DFT results

In2AlP3 (C222_1), neutral P monovacancy (next to 2 Al and 2 In), 24-atom cell, chemical potentials of the pure elements / PET-OMAD-S (machine-learned potential) / E_form 2.77 eV
CaNi4Al8 (C2/m), neutral Al monovacancy (14-fold site), 26-atom cell, chemical potentials of the pure elements / DFT-PBEsol / E_form 1.95 eV
Rh3Pt13 (Amm2), neutral Pt vacancy (site 2 of 7), 32-atom cell, Rh-rich / DFT-r2SCAN / E_form 0.86 eV
Ba2CdBi2 (Cmc2_1), neutral Ba monovacancy (7-fold site), 30-atom cell, chemical potentials of the pure elements / PBEsol+D3 (remark: doubtful: it includes the strain energy of another functional's geometry) / E_form 4.39 eV
ordered Cd0.25Zn0.75O (Pm), neutral Zn monovacancy (site 1 of 6), 32-atom cell, chemical potentials of the pure elements / DFT-HSE06 (remark: doubtful: it includes the strain energy of another functional's geometry) / E_form 6.82 eV
Sc3Ir3Ge2Si (P31m), neutral Ge monovacancy, 27-atom cell, chemical potentials of the pure elements / DFT-HSE06 (remark: doubtful: it includes the strain energy of another functional's geometry) / E_form 3.71 eV
Gd2Cl3 (C2/m), neutral Gd monovacancy (5-fold site), Cl-rich limit, 30-atom supercell / DFT-HSE06 (remark: doubtful: it includes the strain energy of another functional's geometry) / E_form -3.55 eV
LaSc3O6 (R3), neutral Cu at an interstitial site, 40-atom cell, chemical potentials of the pure elements / DFT-PBEsol / E_form 4.35 eV